According to MACE-MPA-0+D3(BJ) (machine-learned potential), the (010) surface of monoclinic HfO2 [P21/c] (7.7 Å film) has an E_surf of 2.8 J m-2. At the rev-vdW-DF2 level, a freestanding sheet of hexagonal graphite (C) (4-layer slab) (remark: without LO-TO splitting) shows a highest-frequency Γ mode without LO–TO splitting of 1572 1/cm.